Computed values

Within r²SCAN+U and HSE06, C2CaO6V [R-3] is found to have a strongest infrared line of 1412 cm-1, a strongest infrared line's intensity of 6214 km/mol, a total infrared intensity of 7817 km/mol and a highest polar longitudinal frequency of 1571 cm-1.
Sm3ReO7 [Amm2] was studied in DFT-r2SCAN, where its rms displacement along one axis at 298 K (Sm) equals 0.073 Å, its rms displacement along one axis at 298 K (Re) equals 0.060 Å and its rms displacement along one axis at 298 K (O) equals 0.095 Å.
Within r²SCAN+U, B2GaNiO6 [P-1] is found to have a rms displacement at 298 K (Ni, a) of 0.050 Å, a rms displacement at 298 K (Ni, b) of 0.052 Å, a rms displacement at 298 K (Ni, c) of 0.056 Å, a rms displacement at 298 K (Ga, a) of 0.057 Å, a rms displacement at 298 K (Ga, b) of 0.060 Å and a rms displacement at 298 K (Ga, c) of 0.066 Å.
Within DFT-r2SCAN, Cu3NbSeS3 [R3m] is found to have a formation energy of -0.7 eV/atom.